DFT results

Task: estimate the SevenNet-l3i5 (machine-learned potential) result for trigonal NaSrRhF6 in P312, no. 149.
Answer: C44 31.52 GPa and ν_VRH 0.324

Q: What does DFT (PBEsol) give for Co incorporated on the Pd sublattice (CoPd) (site 4 of 5) in tetragonal Mg3Pd12Ga in P4/mmm, no. 123 (substitution level 1/24)?
A: The a is 3.890 Å, the c is 15.51 Å, the ⟨dNN⟩ (dopant site, 12-fold coordination) is 2.733 Å and the change in average atomic volume is -0.689 %.

Task: estimate the HSE12 result for HgZn2S3 in Pmm2.
Answer: calculated width of the largest electronic gap close to EF 2.261 eV and calculated electronic gap between occupied and empty levels 2.261 eV

Q: What does PET-OMat-S (machine-learned potential) give for a neutral Ag-on-Pt antisite (AgPt) in trigonal PtPd2Ag3 in P-3m1, no. 164 (36-atom cell, chemical potentials of the pure elements)?
A: The defect formation energy is -0.24 eV.

Task: estimate the HSE06 hybrid DFT result for a (100)-oriented film of SrScSn (roughly 7 angstroms thick, using the ordered phase's crystallographic axes, outermost scandium atoms replaced by zirconium).
Answer: WF 3.47 eV

Q: What does DFT (PBEsol) give for the monoclinic In2Ga3As3Sb2 (010) surface in Cm, no. 8 (film 6.4 angstroms in thickness)?
A: The E_vac − E_CBM is 4.64 eV.

Task: estimate the MACE-MPA-0+D3(BJ) (machine-learned potential) result for a nanosheet of rhombohedral ZnS2C2O6F6 in R-3, no. 148 (1 monolayer).
Answer: cleavage energy 0.13 J/m²

Q: What does HSE06 hybrid DFT give for the monoclinic TiTa2Nb6 (001) surface in C2/m, no. 12 (film 10.0 angstroms in thickness)?
A: The WF is 3.88 eV.

Q: What does HSE06 hybrid DFT give for the tetragonal Cs2AuMnBr6 (100) surface in I4/mmm, no. 139 (film 3.9 angstroms in thickness)?
A: The E_vac − E_CBM is 5.12 eV.

Task: estimate the TPSS result for a nanosheet of In4Al3GaS6Se2.
Answer: hole eff. mass (directional harmonic avg.) 3.471 m_0

Q: What does DFT (PBEsol) give for a neutral Zr vacancy defect (VZr) (8-fold site) in hexagonal Zr5Ge3O in P6_3/mcm, no. 193 (supercell size: 36 atoms)?
A: The density of states within about 0.4 eV of the Fermi energy is 0.508 states/eV per atom.

Q: What does HSE06 hybrid DFT give for tetragonal Pd2CuSn in P4/mmm, no. 123?
A: The density of states within about 0.4 eV of the Fermi energy is 0.309 states/eV per atom.

Task: estimate the DFT (PBEsol) result for Si substituting for C (next to 3 Nb and 3 Ta) in Hf2Ta3Nb2C7 in R-3m (14.3% Si).
Answer: density of states within about 0.4 eV of the Fermi energy 0.409 states/eV per atom

Q: What does r2SCAN meta-GGA give for monoclinic Tl3SbAs2Te6 in C2/m, no. 12?
A: The bulk modulus B0 is 35 GPa.

Q: What does HSE06 hybrid DFT give for trigonal Co3Ag4Cu5 in P3m1, no. 156?
A: The density of states within about 0.4 eV of the Fermi energy is 0.293 states/eV per atom, the spin polarisation of the electronic states near the Fermi level is -20.33 % and the maximum site-projected spin moment is 2.259 μ_B.

Task: estimate the DFT (PBEsol) result for the rhombohedral Sc2Au4ZnGa (11-20) surface in R-3m, no. 166 (film 6.9 angstroms in thickness).
Answer: surface energy per unit area 1.16 J/m²

Q: What does TM give for triclinic BiInSb2Te6 in P1, no. 1?
A: The calculated electronic gap between occupied and empty levels is 0.055 eV.

Q: What does r²SCAN+D3(BJ)-ATM give for tetragonal Ba2AgGa4Ge3 in P-4m2, no. 115?
A: The density of states within about 0.4 eV of the Fermi energy is 0.321 states/eV per atom.

Q: What does MACE-MPA-0 (machine-learned potential) give for the orthorhombic Mg2La3Pt2AuIn (010) surface in Amm2, no. 38 (film 6.6 angstroms in thickness)?
A: The surface energy per unit area is 0.96 J/m².

Q: What does DD-PBE0 give for the neutral Te self-interstitial (Te_i) in monoclinic Mo4S7Te in Cm, no. 8 (supercell size: 24 atoms) (remark: doubtful: the cells may differ in a second way, such as a distortion that only some of them made, so their differences needn't come from the stated change)?
A: The calculated width of the largest electronic gap close to EF is 0.260 eV and the calculated electronic gap between occupied and empty levels is 0.260 eV.

Task: estimate the r²SCAN+SOC result for the tetragonal Mg3HfAu4 (110) surface in P4/mmm, no. 123 (film 11.4 angstroms in thickness) (remark: doubtful: it includes the strain energy of another functional's geometry).
Answer: surface energy per unit area 1.11 J/m²

Q: What does DFT (PBEsol) give for tetragonal Rh3Pd in I4/mmm, no. 139?
A: The density of states within about 0.4 eV of the Fermi energy is 1.474 states/eV per atom.

Q: What does DFT (PBEsol) give for a neutral N vacancy (site 3 of 4) in Zr3WN6 in Cmc21 (40-atom cell)?
A: The average nearest-neighbor outward relaxation at the defect site is 0.136 Å and the largest displacement of a host atom is 0.163 Å.

Task: estimate the r2SCAN meta-GGA result for Hf incorporated on the Ta sublattice (HfTa) (site 1 of 2) in orthorhombic TaIr in Pmma, no. 51 (substitution level 1/12).
Answer: substitutional energy -0.33 eV

Q: What does vdW-DF2 give for tetragonal Zr4PtIn3 in P4/mmm, no. 123?
A: The density of states within about 0.4 eV of the Fermi energy is 0.770 states/eV per atom.

Q: What does HISS give for alpha-quartz GeO2 in P3121?
A: The calculated width of the largest electronic gap close to EF is 6.617 eV and the calculated electronic gap between occupied and empty levels is 6.617 eV.
In the lab, it shows a band gap of 6.6 eV (hexagonal, quartz type).

Task: estimate the HSE03 result for monoclinic Ge5Te6 in C2/m, no. 12.
Answer: density of states within about 0.4 eV of the Fermi energy 0.472 states/eV per atom

Task: estimate the r2SCAN meta-GGA result for the fcc Pd (111) surface (film 17.9 angstroms in thickness).
Answer: average nearest-neighbor distance ⟨dNN⟩ 2.760 Å, slab thickness between the outermost nuclei 15.78 Å and separation of the closest pair of atoms 2.757 Å

Task: estimate the DFT (PBEsol) result for Ge incorporated on the Sn sublattice (GeSn) in orthorhombic Ag2FeSnS4 in Fmm2, no. 42 (substitution level 1/4).
Answer: a 7.681 Å, b lattice parameter 7.688 Å, c 11.62 Å, ⟨dNN⟩ (dopant site, 4-fold coordination) 2.302 Å and change in average atomic volume -1.666 %

Q: What does r2SCAN meta-GGA give for I substituting for S (next to 4 Cd) in CdHgSSe in P3m1 (1 in 9)?
A: The substitutional energy is 0.80 eV.

Task: estimate the r2SCAN meta-GGA result for monoclinic BiNbO4 in C2/c, no. 15.
Answer: hole eff. mass (directional harmonic avg.) 0.753 m_0

Q: What does DFT (PBEsol) give for a (100)-oriented film of HfGe2BiO8 (thickness ≈ 10 Å)?
A: The WF is 6.81 eV.